| compound | space group | case | functional | average distance d_avg from Ge to the 8 nearest atoms [Å] |
|---|---|---|---|---|
| orthorhombic Y3SiGeF | #25 | 1/1 SL | PBEsol | 3.023 |